SrMg3Cd2 [P6/mmm] by GGA-PBEsol => phonon-limited resistivity at 300 K 15.7 μΩ cm